Simulation summary

According to DFT (PBEsol), Pca2₁ ZrO2 with 3.12% Sr on cation sites, compensated by vacancies on 1.56% of O sites (biaxially strained (0%) (111) film, one Zr31SrO63 special quasi-random supercell, monodomain state, direction 1 the long axis and direction 3 the polar axis, with P measured from fluorite) (remark: not checked against measurements) has an effective d33 of a film clamped by its substrate, along the film normal of -2.72 pm/V.
At the DFT (r2SCAN) level, wurtzite-structure GaN with 16.7% of its cation sites occupied by B ((0001) film, equibiaxial strain +3%, one SQS realization (Ga40B8N48), single polarization domain) (remark: the same calculation in r2SCAN+rVV10 missed its lab check) shows an effective d33 of a film clamped by its substrate, along the film normal of 2.68 pm/V.